Q: What does LAK on r²SCAN geometries give for an O atom (bonded to 1 Ga and 2 Zn; to 1 In, 1 Ga and 2 Zn without the defect; 2.66 Å from the defect) at an O vacancy holding one H (charge +1; as H on metal; the missing O was bonded to 1 Ga and 2 Zn; nearest metals Ga at 1.7 Å, Zn at 2.0 Å, Ga at 3.0 Å, Zn at 3.1 Å and Ga at 3.7 Å) in a-InGaZnO4 (low density, 5.53 g/cc) (remark: such values missed their lab check; a learned potential made the glass)?
A: The C_Q (e²qQ/h) of ¹⁷O is 4.75 MHz.